Calculated properties

Within HISS, interstitial In atom in the vicinity of the a-HfO2/a-In3GaZn2O8 interface (5.3 Å into the amorphous HfO2 from interface 1, bonded to 6 O at charge +3, bonded to 1 Hf + 4 O at charge +1) (remark: one site in one model; a metastable level in HSE06; includes a wider rearrangement of the stack; the defect moves or rebonds away from this site; not converged with the cell's size; the same calculation in HSE06 missed its lab check) is found to have a Fermi level above the amorphous In3GaZn2O8 VBM at which charge states +2 and +1 have equal formation energy of 2.61 eV.

Within TASK, C replacing O, plus added H, near the interface of an amorphous Al2O3 layer on amorphous In3GaZn2O8 (in the amorphous Al2O3, 0.3 Å away from interface 1) (remark: one site in one model; the passivant doesn't stay bonded at the defect; includes a wider rearrangement of the stack; an unsure charge correction; the same calculation in HSE06 missed its lab check) is found to have a Fermi level above the amorphous In3GaZn2O8 VBM at which charge states +7 and +5 have equal formation energy of 1.04 eV.